DFT results

r²SCAN gives ZnVC [C2/m, monoclinic] a ρ_calc of 6.55 g/cm³, an energy relative to competing phases of 74 meV atom⁻¹, a cohesive energy of the solid of 4.92 eV per atom and an electronic density of states at the Fermi level N(EF) of 0.41 per eV per atom.
r2SCAN+rVV10 predicts that SnZrHfO₆ [P-1, triclinic] has a ρ_calc of 7.63 g/cm³, an energy relative to competing phases of 30 meV atom⁻¹ and a cohesive energy of the solid of 6.87 eV per atom.
r²SCAN gives Au₅Ti₃Sr [P2₁/m, monoclinic] a ρ_calc of 11.19 g/cm³, an energy relative to competing phases of 46 meV atom⁻¹, a cohesive energy of the solid of 4.20 eV per atom and an electronic density of states at the Fermi level N(EF) of 0.59 per eV per atom.
r2SCAN+U predicts that GaIn₃Fe₂CoO₁₀ [R3m, rhombohedral] has a ρ_calc of 6.18 g/cm³ and an energy relative to competing phases of 18 meV atom⁻¹.
r²SCAN predicts that GaFe₂YC [Cmcm, orthorhombic] has a ρ_calc of 6.56 g/cm³, an energy relative to competing phases of 54 meV atom⁻¹, a cohesive energy of the solid of 5.08 eV per atom and an electronic density of states at the Fermi level N(EF) of 0.42 per eV per atom.
r²SCAN gives ZrLu₂O₅ [P-1, triclinic] a ρ_calc of 8.35 g/cm³, an energy relative to competing phases of 14 meV atom⁻¹ and a cohesive energy of the solid of 7.39 eV per atom.
Experimentally, NbAgO3 (phase not stated) has a density of 6.8 g/cm³ (theoretical (X-ray) density). r²SCAN gives cubic NbAgO₃ a ρ_calc of 6.65 g/cm³, an energy relative to competing phases of 45 meV atom⁻¹ and a cohesive energy of the solid of 5.62 eV per atom.
r²SCAN gives InLiNaGe [P-3m1, trigonal] a ρ_calc of 4.16 g/cm³, an energy relative to competing phases of 30 meV atom⁻¹, a cohesive energy of the solid of 2.51 eV per atom and an electronic density of states at the Fermi level N(EF) of 0.09 per eV per atom.
r2SCAN+rVV10 gives Ga₂PdZnTe₅ [P3m1, trigonal] a ρ_calc of 6.11 g/cm³, an energy relative to competing phases of 102 meV atom⁻¹, a cohesive energy of the solid of 3.08 eV per atom and an electronic density of states at the Fermi level N(EF) of 0.22 per eV per atom.
r²SCAN gives Ta₅ZrC₂ [C2/m, monoclinic] a ρ_calc of 13.62 g/cm³, an energy relative to competing phases of 47 meV atom⁻¹, a cohesive energy of the solid of 8.08 eV per atom and an electronic density of states at the Fermi level N(EF) of 0.58 per eV per atom.
r2SCAN+rVV10 gives Rh5As2 [P63cm] a ρ_calc of 11.19 g/cm³, an energy relative to competing phases of 173 meV atom⁻¹, a cohesive energy of the solid of 5.31 eV per atom and an electronic density of states at the Fermi level N(EF) of 0.87 per eV per atom.
r2SCAN+rVV10 gives SmBiMoO5 [P4/m] a ρ_calc of 7.88 g/cm³ and an energy relative to competing phases of 186 meV atom⁻¹.
r2SCAN+rVV10 gives WV₃Te₇Se [R3m, rhombohedral] a ρ_calc of 7.15 g/cm³, an energy relative to competing phases of 128 meV atom⁻¹, a cohesive energy of the solid of 3.97 eV per atom and an electronic density of states at the Fermi level N(EF) of 0.11 per eV per atom.
r²SCAN gives Fe₂Mo₂GeSi [Pmc2₁, orthorhombic] a ρ_calc of 8.28 g/cm³, an energy relative to competing phases of 72 meV atom⁻¹, a cohesive energy of the solid of 5.01 eV per atom and an electronic density of states at the Fermi level N(EF) of 0.55 per eV per atom.
r²SCAN predicts that Ag₂Ti₃Ge₃ [P1, triclinic] has a ρ_calc of 7.13 g/cm³, an energy relative to competing phases of 62 meV atom⁻¹, a cohesive energy of the solid of 4.36 eV per atom and an electronic density of states at the Fermi level N(EF) of 0.44 per eV per atom.
r²SCAN gives NbZrBaSe₅ [P1, triclinic] a ρ_calc of 5.39 g/cm³, an energy relative to competing phases of 110 meV atom⁻¹, a cohesive energy of the solid of 4.83 eV per atom and an electronic density of states at the Fermi level N(EF) of 0.35 per eV per atom.